Simulation summary

HSE06 hybrid DFT gives Bi$_{2}$Te$_{3}$·4H$_{2}$O in No. 8 a calculated energy gap of 1.47 eV.

r2SCAN meta-GGA predicts that GeSi11C12 in Pm has a calculated density of 3.48 g/cm³, an energy relative to the most stable decomposition products of 38 meV atom⁻¹ and an E$_{coh}$ per atom of 6.34 eV/atom.

r2SCAN meta-GGA gives CdGa$_{4}$As$_{4}$S(11-26) in No. 160 (remark: may be polar) a surface energy of 0.89 J/m^2.

r2SCAN+rVV10 gives RbTlSnTeS$_{2}$(100) in No. 62 (remark: perhaps lowered by a distortion) a surface energy of 0.25 J/m^2.

r2SCAN+rVV10 gives PbLuMn$_{2}$Te$_{8}$ (lead lutetium manganese telluride) in No. 99 a net spin moment of 0.00 μ_B/atom.

rev-vdW-DF2 predicts that WMoSe4 in P-6m2 has a net spin moment of 0.00 μ_B/atom.

an optimally tuned hybrid (PBE-based, with a spin-orbit correction) predicts that Zn$_{3}$Si$_{2}$O$_{7}$ in No. 4 has a calculated energy difference ΔE$_{g}$ between the smallest direct and fundamental band gaps using the optimally tuned (OT) hybrid of 0.00 eV.

r2SCAN meta-GGA gives Li2PdH3 in C2/m a mean atomic volume of 8.6 A^3/atom.